r2SCAN+rVV10 run on CpH adsorbed on bare Rh(111), coverage 1.01 per nm², intact finished: min. d(C–Rh), adsorbate C to surface Rh = 2.10 angstrom, largest C-C bond length change, adsorbed minus free molecule = 0.142 angstrom